Calculated properties

Task: estimate the rev-vdW-DF2 result for NiCp(NO) adsorbed on Ni-terminated δ-Ni2Si(100) (axes b < a < c).
Answer: nearest surface Si distance from adsorbate Ni 2.32 Å, shortest Ni-Ni bond length at the adsorbate/surface interface 2.53 Å, nearest surface Ni distance from adsorbate C 2.12 Å, nearest surface Ni distance from adsorbate N 1.83 Å, d_max(C-C) within the adsorbate 1.48 Å and Ni–C bond distance in the adsorbate 2.03 Å